r2SCAN gives an O atom (bonded to 2 In, 1 Ga and 1 Zn; 2.86 Å from the defect) at an O vacancy holding two H (charge 0; as two H on metals; the missing O was bonded to 2 In and 1 Zn; nearest metals In at 2.1 Å, In at 2.1 Å, Zn at 2.2 Å, In at 3.2 Å and Zn at 3.2 Å) in In-Ga-Zn oxide (amorphous, 5:1:3 metal atomic ratio) (remark: not checked against measurements; a learned potential made the glass; with the core hole its sign may differ) an initial-state contribution to the O 1s binding energy shift from the average over O atoms in the defect-free film of 0.06 eV and a change in the atom's initial-state O 1s binding energy on introducing the defect of 0.04 eV.